## PbBi2Ta2O9 (space group Cmc21)
HSE06 results
theoretical least direct gap: 4.00 eV

## Zn$_{8}$TeSe$_{7}$ (space group F$\bar{4}$3m)
r2SCAN results
bulk modulus: 63 GPa

## Cs$_{2}$HfNiAs$_{2}$ (space group P$\bar{4}$m2)
r2SCAN+rVV10 results
remark: the magnetic order is undecided
net moment: 0.05 μB/atom

## hexagonal ZrO (space group P$\bar{6}$2m)
r2SCAN, with faces that a learned potential relaxed and DFT didn't results
formation energy of a 5 nm particle, from slabs that a learned potential relaxed and DFT didn't: -2.715 eV per atom

## Zr$_{2}$N (space group P4$_{2}$/mnm), (211) facet
r2SCAN results
surface energy: 2.19 J/m2

## Y$_{3}$GeSi$_{4}$ (space group Amm2)
HSE06 results
volume: 20.0 Å³/atom

## Ir3AlSi3 (space group P41), (110) surface
PBEsol results
work function: 4.86 eV

## Pd$_{6}$AuHg (space group C2/m), (112) facet
RPBE results
adsorption energy of H by RPBE: -0.48 eV
adsorption energy of OH by RPBE: 0.86 eV
adsorption energy of H less that of OH by RPBE: -1.33 eV

## Sr$_{2}$AlVO$_{6}$ (space group Fm$\bar{3}$m)
r2SCAN results
bulk modulus: 191 GPa

## Pd3Pb3Bi4 (space group R-3), (01-12) surface
r2SCAN+rVV10 results
surface energy: 0.67 J/m2

## Sr$_{2}$Ca$_{3}$V$_{3}$O$_{13}$ (space group P6$_{3}$/m), (0001) facet, on: anion
r2SCAN+U results
adsorption energy of H on an anion: -2.82 eV

## UB6O12 (space group P21/c)
r2SCAN results
remark: with most of the surface rearranged
elongation of the equilibrium shape: 1.1
flatness of the equilibrium shape: 1.12
share of the equilibrium shape on its main form of face: 46 %
mean surface energy of the equilibrium shape: 0.45 J/m²
formation energy of a 5 nm particle: -2.601 eV per atom
sphericity of the equilibrium shape: 0.90

## Mg$_{3}$Co$_{2}$Ga$_{7}$ (space group C2/c)
r2SCAN results
density: 5.79 g/cm³
energy above competing phases: 0 meV/atom
cohesive energy: 3.08 eV/atom
states at Fermi level: 0.39 per eV per atom

## SrLu$_{2}$Hf$_{4}$S$_{12}$ (space group P$\bar{3}$1m)
r2SCAN+rVV10 results
net moment: 0.00 μB/atom

## AcCuAs$_{2}$ (space group Imm2), (130) facet
r2SCAN+rVV10 results
surface energy: 1.10 J/m2

## LiSm$_{2}$CuO$_{2}$Se$_{2}$ (space group P$\bar{4}$m2)
r2SCAN results
shear modulus: 44 GPa
Young's modulus: 111 GPa

## ZnGa$_{4}$As$_{4}$S (space group R3m)
HSE06 results
theoretical least direct gap: 1.35 eV
theoretical band gap with spin-orbit coupling: 1.23 eV
density: 5.00 g/cm³
energy above competing phases: 21 meV/atom

## SbAs$_{7}$O$_{20}$ (space group P1), hydrogen interstitial
the study of a defect in DD-RSH-CAM (with r2SCAN+rVV10's lattice and size correction) results
formation energy of interstitial H⁺ at the valence-band top, from H2 gas, by DD-RSH-CAM: -3.81 eV

## MnRu$_{2}$Ga$_{3}$ (space group C2)
r2SCAN results
energy of formation: -0.32 eV/atom

## Na$_{2}$Ca$_{11}$Mg$_{21}$Ga$_{2}$O$_{36}$ (space group P3m1), (10$\bar{1}$0) facet
r2SCAN results
remark: may be polar
surface energy: 1.96 J/m2

## Na$_{2}$Hf$_{3}$N$_{4}$ (space group R$\bar{3}$m)
PBEsol results
theoretical band gap: 0.00 eV

## Gd$_{2}$MgZrO$_{6}$ (space group P2$_{1}$/c)
HSE06, on the structure from r2SCAN results
electronic permittivity: 4.04

## ScRhZrRuTe2 (space group R3m), (11-20) surface
r2SCAN results
remark: on (11−20), C next to Ru and Zr, H to Ru
barrier to splitting adsorbed CH4 in r2SCAN: 0.51 eV
barrier to splitting gaseous CH4 in r2SCAN: 0.26 eV
transition-state energy for splitting CH4 in r2SCAN: 0.26 eV

## BaScSiO$_{4}$F (space group C2/c)
HSE06 results
theoretical least direct gap: 6.02 eV

## Tl$_{4}$Ru$_{4}$O$_{13}$ (space group R$\bar{3}$m)
r2SCAN results
energy of formation: -1.06 eV/atom

## ZnAl$_{2}$P$_{2}$S (space group Imm2)
r2SCAN results
volume: 20.2 Å³/atom

## MnAs$_{4}$O$_{7}$ (space group P1)
r2SCAN+U results
shear modulus: 8 GPa
Young's modulus: 20 GPa

## AlPO4 (space group P6)
r2SCAN results
energy of formation: -2.84 eV/atom
measured: AlPO4 (hexagonal, P3121): formation enthalpy -1733 kJ/mol (298 K)

## Hf2Te (space group C2/m)
r2SCAN results
density: 10.06 g/cm³
energy above competing phases: 26 meV/atom
cohesive energy: 5.55 eV/atom
states at Fermi level: 0.59 per eV per atom

## HfOS (space group P4/nmm)
r2SCAN results
volume: 13.5 Å³/atom

## BaNiSi (space group P2$_{1}$3)
r2SCAN results
energy of formation: -0.51 eV/atom

## Hf3Nb2Sb3 (space group P4/mmm)
r2SCAN results
elongation of the equilibrium shape: 1
flatness of the equilibrium shape: 1.76
share of the equilibrium shape on its main form of face: 44 %
mean surface energy of the equilibrium shape: 1.02 J/m²
formation energy of a 5 nm particle: -0.254 eV per atom
sphericity of the equilibrium shape: 0.85